Calculated properties

At the DFT-LDA level, the Zn_Ga defect (site 3 of 4) in ordered GaSe₀.₇₅S₀.₂₅ (P3m1) (1 in 16) (remark: doubtful: it includes the strain energy of another functional's geometry) shows a substitution energy of 0.6 eV.

According to GGA-PBEsol, P substituting for Ge (site 1 of 7) in Ge7Si3 (Cm) (1 in 21) has a substitution energy of 0.5 eV.

According to r²SCAN, In substituting for Mg in Mg3ZnO4 (Pm-3m) (1 in 12) (remark: doubtful) has a substitution energy of 5.5 eV.

At the vdW-DF-cx level, the Pb_In defect in In₂AlP₂Sb (I4̄m2) (1 in 10) (remark: doubtful: it includes the strain energy of another functional's geometry) shows a substitution energy of 1.2 eV.

According to MACE-MPA-0 (machine-learned potential), the Al_Zn defect in Sr₂ZnN₂ (I4/mmm) (1 in 5) has a substitution energy of -0.7 eV.

According to r²SCAN, Te substituting for Sb (next to 4 Ga) in Ga3Al3P4Sb2 (Pmm2) (1 in 4) (remark: doubtful: it includes the strain energy of another functional's geometry) has a substitution energy of 0.6 eV.

At the r2SCAN+rVV10 level, the Sn_In defect in beta-indium(II) selenide (1 in 16) shows a substitution energy of 1.5 eV.

At the GGA-PBEsol level, the Cu_Ni defect in FeNiB₂ (Amm2) (1 in 6) (remark: doubtful: it includes the strain energy of another functional's geometry) shows a substitution energy of 1.3 eV.

At the GGA-PBEsol level, Sb substituting for Ta in theta-TaN (P-6m2) (1 in 18) (remark: doubtful) shows a substitution energy of 5.5 eV.

According to r²SCAN, the Pb_In defect (site 3 of 4) in ordered In₀.₈Ga₀.₂Sb (Cm) (1 in 12) (remark: doubtful: it includes the strain energy of another functional's geometry) has a substitution energy of 1.1 eV.

According to MACE-MPA-0+D3(BJ) (machine-learned potential), the Li_Na defect (site 1 of 2) in ordered K₀.₂Na₀.₈Cl (C2/m) (1 in 12) has a substitution energy of 0.2 eV.

According to r2SCAN+SOC, P substituting for S in PtS (P42/mmc) (under -0.75% of biaxial strain in the (001) plane, 1 in 16) (remark: doubtful: it includes the strain energy of another functional's geometry) has a substitution energy of 0.6 eV.

At the SevenNet-l3i5 (machine-learned potential) level, the N_O defect (site 1 of 3) in ordered Ge₀.₂₅Si₀.₇₅O₂ (Cmmm) (1 in 16) shows a substitution energy of 4.8 eV.

At the MACE-MPA-0 (machine-learned potential) level, the N_C defect in ordered Si₁.₅Ge₀.₅C (I4̄m2) (1 in 10) shows a substitution energy of -0.5 eV.

At the GGA-PBE level, the Sn_Ga defect in AlGa₂As₃ (Imm2) (1 in 10) (remark: doubtful) shows a substitution energy of 1.3 eV.

According to SCAN, the Hg_Cd defect in NaCl-type cadmium monosulfide (1 in 16) (remark: doubtful: it includes the strain energy of another functional's geometry) has a substitution energy of 1.6 eV.

At the PET-OMAD-S (machine-learned potential) level, Nb substituting for W in WO3 (P4/nmm) (1 in 8) shows a substitution energy of -0.2 eV.

At the GGA-PBEsol level, In substituting for Zn (site 1 of 3) in 6H-ZnSe (P63mc) (1 in 18) (remark: doubtful) shows a substitution energy of 1.4 eV.

According to r²SCAN, In substituting for Hg in Hg2ZnTe3 (C2) (1 in 8) has a substitution energy of 0.2 eV.

According to WC, the P_C defect in Ti₅C₂N₃ (C2/m) (1 in 6) (remark: doubtful: it includes the strain energy of another functional's geometry) has a substitution energy of 1.8 eV.

At the GGA-PBEsol level, the N_Ge defect in ordered Si₀.₅Ge₀.₅ (Imm2) (under -1% of biaxial strain in the (001) plane ({100} on the underlying tetragonal axes), 1 in 16) shows a substitution energy of 0.2 eV.

According to AM05, the Sb_Cd defect (site 3 of 4) in Cd₆SSe₅ (R3) (1 in 12) (remark: doubtful: it includes the strain energy of another functional's geometry) has a substitution energy of 2.5 eV.

At the DFT-LDA level, the Bi_Sn defect in ordered HfSn₀.₅Si₀.₅O₄ (I4̄m2) (1 in 4) shows a substitution energy of 3.3 eV.

At the revTPSS level, Hf substituting for Zr in ZrSiS (P4/nmm) (under -2.4% of biaxial strain in the (001) plane, 1 in 8) (remark: doubtful: it includes the strain energy of another functional's geometry) shows a substitution energy of 0.2 eV.